DFT results

Task: estimate the r2SCAN+rVV10 with HSE06 band edges result for Pm-3m Sr3SnO(111) deposited on P-3m1 CaMg2Sb2(0001) (remark: this method failed a lab check: a barrier's change between two metals on one substrate).
Answer: n-type SBH 0.24 eV and p-type SBH 0.93 eV

Task: estimate the r2SCAN+rVV10 with HSE06 band edges result for monolayer WSe2 on Nb(100) (remark: this method failed a lab check: a barrier's change between two contacts, against spectra).
Answer: n-type SBH 0.589 eV and p-type SBH 1.16 eV

Task: estimate the r2SCAN+rVV10 with HSE06 band edges result for Fd-3m MgCu2(110) on Pbcn MgNb2O6(010) (remark: this method failed a lab check: a barrier's change between two metals on one substrate).
Answer: n-type SBH 0.87 eV and p-type SBH 4.31 eV

Task: estimate the r2SCAN+rVV10 with HSE06 band edges result for Pnma Ni2Si(001) deposited on F-43m LuNiSb(110) (remark: this method failed a lab check: a barrier's change between two metals on one substrate).
Answer: n-type SBH 0.33 eV and p-type SBH 0.02 eV

Q: What does r2SCAN+rVV10 with HSE06 band edges give for a Td-WTe2 contact to single-layer antimonene (remark: this method failed a lab check: a barrier's change between two contacts, against spectra)?
A: The n-type SBH is 1.317 eV and the p-type SBH is 0.152 eV.

Task: estimate the r2SCAN+rVV10 with HSE06 band edges result for Bi(0001) on ThO2(110) (fluorite structure).
Answer: n-type SBH 4.61 eV

Task: estimate the r2SCAN with HSE06 band edges result for the AlN(0001)–CuZn interface (remark: this method failed its lab check).
Answer: n-type SBH 2.21 eV and p-type SBH 3.40 eV

Q: What does r2SCAN+rVV10 with HSE06 band edges give for Pa-3 PdAs2(110) deposited on I-42d AgAlS2(101) (remark: this method failed a lab check: a barrier's change between two metals on one substrate)?
A: The n-type SBH is 1.69 eV and the p-type SBH is 1.50 eV.

Q: What does r²SCAN give for Al in place of Ge or Si at the interface of C49-TiSi2(010) on Si0.5Ge0.5(001) (1.62×10¹⁴ per cm²) (remark: a nearly equal site gives another shift; the Fermi level reaches a band edge; an idealized interface; this method failed its lab check)?
A: The n-type SBH is 0.61 eV and the Schottky barrier height to p-type material, φBp is -0.02 eV.

Q: What does r2SCAN+rVV10 with HSE06 band edges give for Ir(111) on Cu2O(111) (cuprite structure)?
A: The n-type SBH is 1.19 eV.

Q: What does r2SCAN+rVV10 with HSE06 band edges give for P-3m1 HfTe2(0001) deposited on R-3m ScAlCO(01-12) (remark: this method failed a lab check: a barrier's change between two metals on one substrate)?
A: The n-type SBH is 1.05 eV and the p-type SBH is 0.12 eV.

Q: What does r2SCAN+rVV10 with HSE06 band edges give for a Pd(100) contact to single-layer HfSe2 (remark: this method failed a lab check: a barrier's change between two contacts, against spectra)?
A: The n-type SBH is 0.373 eV and the p-type SBH is 0.763 eV.